DFT results

formula  functional  r(Ta···Cl) of the scissile bond in the transition structure [Å]  length of the forming Cl-Al bond in the transition state [Å]  magnitude of the imaginary frequency at the transition state in the rigid-slab approximation [cm^-1]  net Bader charge of the adsorbate at the transition state [e]  E$_{ZPE}$(TS) − E$_{ZPE}$(IS) [eV]
elementary step TaCl$_5$* + AlH$_2$* → TaCl$_4$* + AlH$_2$Cl* on Al-terminated Al$_3$Ta(110)  rev-vdW-DF2  3.04  2.43  54  -2.11  0.00